Computed values

Crystal  Space group  System  Functional  Remark  Result
wurtzite BeO  P63mc  Na on Be's site  r²SCAN with HSE06 band edges + a polaron self-interaction correction  the host's gap may be too narrow; this method missed its lab check  acceptor ionization energy (0/1−) 2.21 eV; trap depth Ec − Et (0/1−) 7.35 eV
polar orthorhombic (Pca21) Hf0.25Zr0.75O2 with Sc on 12.5% of the cation sites and compensating vacancies on 3.12% of the O sites  -  stress-free, one quasi-random Zr21Hf7Sc4O62 cell, uniform polarization reversal through the tetragonal structure  r²SCAN+rVV10  -  average relative displacement of anions and cations on polarization reversal 0.452 Å; anion effective charge Z_eff averaged over its displacement -1.97 e
As-doped 2H-MoTe2 (P63/mmc) with 1.56% of Te sites substituted (4.1×10²⁰ cm⁻³)  -  non-SOC calculation, bulk layered phase, ordered array of charge-neutral dopants, undoped lattice constants from r2SCAN+rVV10  r²SCAN on r²SCAN+rVV10 geometries  not checked against measurements  As contribution to the conduction band minimum 0.2 %; exchange splitting of the conduction band minimum (minority minus majority spin) 0.004 eV
SnO2(110) (rutile), hydroxylated, with 4.7 terminal OH/nm² and 4.7 bridging OH/nm²  -  S atom (in SH; bonded to H, and to Sn of the surface; accepting 2 H bonds from O, donating an H bond to O) of the adsorbed product of the step OH* + H2S → SH* + H2O, areal coverage of 0.78 per square nanometer  PBEsol ΔSCF on r²SCAN+rVV10 geometries  not checked against measurements; the product may have lower forms  S 2p3/2 chemical shift referenced to the sulfur atom bonded to 2 H in the free H2S molecule -2.88 eV
Si(100)-(2×1), with one H on each dimer atom  -  surface Si atom (bonded to H and 2 Si, and to N of the adsorbate; 0.1 Å above the adsorbate-free surface's top heavy atom) beside intact adsorbed NH2, coverage 0.85 per nm²  r²SCAN ΔSCF on r²SCAN+rVV10 geometries  its lab check passed, but had no case like this; at best metastable, as a reacted form is lower; a bond of the surface opens  EB(Si 2p3/2) (adsorbate-free surface E_vac = 0, calibrated to one experimental line) 104.57 eV; ΔBE(Si 2p3/2) vs. the substrate peak 0.73 eV; initial-state part of BE(Si 2p3/2) − BE(substrate Si 2p3/2) 0.16 eV; final-state (screening) contribution to the Si 2p3/2 binding energy shift from the substrate line 0.57 eV
titanium carbide (TiC)  Fm-3m, cubic  vacancy-mediated Ca diffusion, occupying the Ti lattice site, associated with a missing Ti atom  RPBE on r²SCAN geometries  not checked against measurements  impurity–vacancy binding energy (positive if attractive) 1.55 eV
Hf0.5Zr0.5O2 (polar orthorhombic, Pca2_1) co-doped with Al on 3.12% and Gd on 3.12% of cation sites, with charge-compensating vacancies on 1.56% of the O sublattice  -  zero pressure, one Hf15Zr15AlGdO63 SQS  r2SCAN  not checked against measurements  bulk modulus K (VRH) 199 GPa; G_VRH 99 GPa
platinum dialuminide (PtAl2)  Fm-3m, cubic  free-standing [110] NW (diameter 1.05 nm), 21-atom Al14Pt7 repeat unit, axial transport at 300 K  r2SCAN  not checked against measurements; partly reconstructed from the ideal cut  G_ball 5.78 G₀; area-normalized ballistic conductance 0.520 ×10¹⁵ S/m²; area-normalized ballistic conductance relative to bulk 0.584; conductivity ratio σ/σ_bulk assuming equal, constant relaxation times 0.524
cubic yttria  Ia-3, cubic  Hf_Y-H_i, most favourable atomic arrangement for each defect charge  DD-r²SCAN  not checked against measurements  relaxation volume of the defect with charge 0 -5.0 Å3; minimum dE_f/dε over defect orientations for biaxial tensile strain in the (001) plane, charge state 0 40 meV/%; max. slope of formation energy vs. (001) biaxial tensile strain across orientational variants of the defect, charge 0 56 meV/%; minimum ∂E_form/∂ε over orientations, uniaxial tension along [110] with lateral relaxation, charge state 0 -1 meV/%; highest slope of formation energy vs. tensile strain among defect orientations, uniaxial stress along [110], charge 0 42 meV/%
hydroxylated monoclinic ZrO2(-111), with 4.5 bridging OH per nm²  -  C atom (in CH3AlCl; bonded to 3 H and Al) of the adsorbed product of the step O-H* + AlMe2Cl → O-AlMeCl* + CH4, coverage 0.75 per nm²  HSE06 ΔSCF on r²SCAN+rVV10 geometries  not checked against measurements; the product may have lower forms  C 1s core-electron binding energy shift (ΔCEBE) relative to C attached to 3 H and Al in an isolated (CH3)2AlCl molecule -1.70 eV
zinc-blende silicon carbide  -  Ca_C, charge state +2, off-center Ca, free-carrier scattering neglected, defect concentration 1×10²⁰ cm⁻³  HSE06 (partly with r²SCAN force constants) + T-matrix and Boltzmann transport  the same calculation in r2SCAN missed its lab check on dopants that give free carriers; may not be converged in the phonon mesh; from a small supercell, whose images affect the defect strongly  lattice thermal conductivity κL at 300 K in the mass-only approximation for defect scattering 357 W/(m K)
HfO2  Pca21  C on O's site next to Zr on Hf's site, charge -1, spin 1/2, on the O site with 4 Hf at a mean 2.18 Å, about C1 symmetry, nucleus: O with 3 Hf at 2.02 to 2.16 Å, 2.84 Å from the atom with the most spin  HSE06  this charge is never the stable one; the electron may be partly the host's own  Np↑ − Np↓ in the atom's PAW sphere 0.012 electrons
amorphous In-Zn oxide (In:Zn = 1:1)  -  O atom (bonded to 2 In and 1 Zn at 1.92 to 2.12 Å), defect-free, quenched sample 6  r2SCAN  such values missed their lab check; a learned potential made the glass  ¹⁷O QCC (C_Q) 3.79 MHz; electric field gradient asymmetry parameter 0.11
atomic N adsorbed on Rh(111) precovered with 1.9 (MeCp) per nm²  -  1.57 nm² cell  RPBE//rev-vdW-DF2  the same calculation in rev-vdW-DF2 missed its lab check on clean surfaces; the clean surface's cell may differ in width  coverage-induced change in adsorption energy from the clean surface (positive if weaker) 0.03 eV
In-site As near the HfO2/InAs(001) interface with indium-terminated InAs  -  0.1 Å into the amorphous HfO2 from interface 2, the lower cation-terminated (001) face of InAs against HfO2, at a site bonded to 2 As + 3 O, Fermi level at the VBM of InAs, against grey As and tetragonal In  HISS  one site in one model; includes a wider rearrangement of the stack; a hybrid's energy for a metal is a doubtful reference; not checked against measurements  defect formation energy in charge state 0 0.69 eV
amorphous Ga-Zn oxide (Ga:Zn = 1:1)  -  O atom (neighbours Zn at 1.93 Å (which has 4 O), Ga at 1.95 Å (4 O), Zn at 2.07 Å (4 O), Zn at 2.16 Å (4 O)), defect-free, quenched sample 8, 1 eV broadening, energy scale calibrated to ZnO's measured peak  LAK with a full core hole on r²SCAN geometries  not checked against measurements; a learned potential made the glass  O K-edge peak absorption cross section (single peak) 1.39 Mb